DFT results

| Crystal | Symmetry | Method | Shear modulus (Hill average) [GPa] | Young's modulus (Hill average) [GPa] | Elastic constant C11 [GPa] | Elastic constant C12 [GPa] | Elastic constant C13 [GPa] | Elastic constant C33 [GPa] |
|---|---|---|---|---|---|---|---|---|
| tetragonal Ca2CuSb | I4/mmm | r2SCAN meta-GGA | 27.72 | 68.74 | 80.08 | 30.97 | 21.13 | 89.67 |